Simulation summary

compound & space group & functional & reflectivity R(λ = 589 nm) [%] & real refractive index (589 nm) & k at 589 nm & real refractive index (193 nm) & k at 193 nm \\
\hline
TaBiSe4 & #52 & r²SCAN & 50.62 & 3.708 & 2.805 & 1.407 & 1.724 \\